DFT results

We ran hybrid DFT (HSE06) on Mg₃Sc₄Cu [P4/mmm] and found that its DOS within ~0.2 eV of EF is 0.604 states/eV per atom. We ran hybrid DFT (HSE06) on Au substituting for Pt (site 4 of 4) in La7RuPt4 [Cm] (1 in 12) (remark: doubtful: it includes the strain energy of another functional's geometry) and found that its substitution energy E_sub is 1.1 eV.